Formula; Space group; Functional; Result
layered double perovskite La2CuSnO6; -; r2SCAN+U; "hull distance 15 meV per atom; crystal density 7.06 g/cm3; spin-orbit-corrected formation energy per atom -2.695 eV/atom"
CaTiSiO5; C2/c, No. 15; r2SCAN; "11 component of the elastic stiffness tensor in Voigt notation 208 GPa; 12 component of the elastic stiffness tensor in Voigt notation 80.6 GPa; 13 component of the elastic stiffness tensor in Voigt notation 65.5 GPa; 22 component of the elastic stiffness tensor in Voigt notation 331 GPa; 23 component of the elastic stiffness tensor in Voigt notation 91.3 GPa; 33 component of the elastic stiffness tensor in Voigt notation 257 GPa"